DFT results

Cs1 Np2 O7 (P4/nmm) / r²SCAN / calculated density: 6.45 g/cm3 / energy relative to competing phases: 37 meV/atom / crystal binding energy relative to isolated atoms: 5.63 eV/atom